Calculated properties

[DD-PBE0 on HSE06 geometries] wurtzite ZnO (space group P63mc), Pt on Zn's site, charge -1, spin 1/2, about Cs symmetry, nucleus: Zn with 4 O at 1.96 to 1.97 Å, 5.02 Å from the atom with the most spin (remark: the isotropic part lacks core polarization): isotropic ⁶⁷Zn hyperfine coupling a = 6.63 MHz, axial ⁶⁷Zn hyperfine coupling b (A∥ = a + 2b) = 0.52 MHz
[DD-PBE0 on HSE06 geometries] monoclinic hafnium dioxide, W-for-Hf substitution neighboring interstitial H, charge -1, spin 1, about C1 symmetry, nucleus: W with 1 H at 1.64 Å and 7 O at 2.01 to 2.67 Å, part of the defect and with the most spin: net spin on the atom (in its Voronoi cell) = 1.460 electrons
[HSE06 on r²SCAN geometries] amorphous InGaZnO_x (In/Ga/Zn molar ratio 3/2/1), In atom (bonded to 6 O at 2.02 to 2.50 Å), defect-free, quenched sample 5 (remark: such values missed their lab check, which had only other elements; a learned potential made the glass): quadrupole coupling C_Q of ¹¹⁵In = -302 MHz
[PBEsol on r²SCAN geometries] niobium(III) nitride (NbN) (space group P6̄m2), Ta diffusion by exchange with a vacancy, on Nb's site, paired with a vacancy of Nb (remark: not checked against measurements; activation energies built on it missed their lab check): migration barrier (along [001]) = 3.20 eV, upper bound on the migration barrier (in all three dimensions) = 3.45 eV, top of the highest hop in which the guest moves (above the lowest guest-vacancy pair) = 2.09 eV
[B2GP-PLYP-D3(BJ)//ωB97X-D3(BJ)] gas-phase dissociation Ge(OH)(iPr-amd) → Ge(OH) + iPr-amd, iPr-amd: N,N'-diisopropylacetamidinato (remark: not checked against measurements): bond dissociation energy at 0 K = 3.93 eV
[PBEsol (partly with r²SCAN force constants) + T-matrix and Boltzmann transport] rutile tin(IV) oxide (space group P4₂/mnm), interstitial Mg, charge +2, no free-carrier scattering, 1e20 defects/cm³, averaged over directions (remark: the same calculation in r2SCAN missed its lab check on dopants that give free carriers; the defect's scattering is probably a little low): lattice thermal conductivity at 300 K (with only the defect's force-constant change, as if it had no mass) = 26.7 W/(m K)
[binary-encounter-Bethe (BEB) theory on G0W0 levels//ωB97X-D3(BJ)] gaseous AlPhCl2, name: dichloro(phenyl)aluminium (remark: not checked against measurements): electron-impact ionization rate coefficient (Maxwellian electrons, kT = 2 eV) = 5.9e-16 m³/s, electron-impact ionization rate coefficient (Maxwellian electrons, kT = 3 eV) = 4.9e-15 m³/s, electron-impact ionization rate coefficient (Maxwellian electrons, kT = 5 eV) = 3.2e-14 m³/s, electron-impact ionization rate coefficient (Maxwellian electrons, kT = 10 eV) = 1.7e-13 m³/s
[harmonic transition-state theory on optB88-vdW//rev-vdW-DF2] dissociation of adsorbed HCOOH into adsorbed HCOO and H on Ru(101̄5) at an EtCp precoverage of 1.8 nm⁻², 1.69 nm² cell (remark: the same calculation in rev-vdW-DF2 missed its lab check on clean surfaces' barriers; any barrier to entering the layer is left out): log10 of the reaction probability per collision from the gas (300 °C, if the layer doesn't block it) = 0.0